Computed values

Task: estimate the optB88-vdW result for a neutral gallium vacancy (site 1 of 4) in rhombohedral ordered Ga₀.₈Al₀.₂As₀.₄Sb₀.₆ (space group R3m) (30 atoms per supercell).
Answer: DOS within ~0.4 eV of E_F 0.277 states/eV per atom

Q: What does GGA-PBEsol give for a neutral manganese-on-phosphorus antisite defect in orthorhombic MnP (space group Pnma) (32 atoms per supercell) (remark: doubtful)?
A: The DOS within ~0.4 eV of E_F is 0.745 states/eV per atom, the spin polarization near the Fermi level is -12.66 %, the net spin magnetisation per cell is 16.93 μ_B and the largest single-site spin moment (m_max) is 1.826 μ_B.

Q: What does GGA-PBE give for Ga substituting for Si (site 3 of 5) in PbSi5Ge6 (space group P3m1) (5% Ga)?
A: The DOS within ~0.4 eV of E_F is 0.093 states/eV per atom.

Q: What does GGA-PBEsol give for substitutional gallium on the indium site in hexagonal In₂Ca (space group P6₃/mmc) (-2.4% equibiaxial strain parallel to (0001), Ga doping level 25%)?
A: The DOS within ~0.4 eV of E_F is 0.178 states/eV per atom.

Task: estimate the GGA-PBEsol result for a neutral Pt-on-Ni antisite in MoPtNi (space group Imm2) (27-atom cell).
Answer: DOS within ~0.4 eV of E_F 0.654 states/eV per atom

Q: What does r2SCAN meta-GGA give for four-layer hexagonal RuBaO₃ (remark: doubtful)?
A: The DOS within ~0.4 eV of E_F is 0.570 states/eV per atom.

Task: estimate the GGA-PBE result for a neutral barium interstitial in rhombohedral Al₄HfBa (space group R3m) (biaxially strained by +1% in the (111) plane, cell of 24 atoms).
Answer: DOS within ~0.4 eV of E_F 0.553 states/eV per atom

Task: estimate the r2SCAN+rVV10 result for 1T-TaSe₂ (space group P-3m1) (with -2.25% equibiaxial strain applied parallel to (0001)).
Answer: DOS within ~0.4 eV of E_F 0.426 states/eV per atom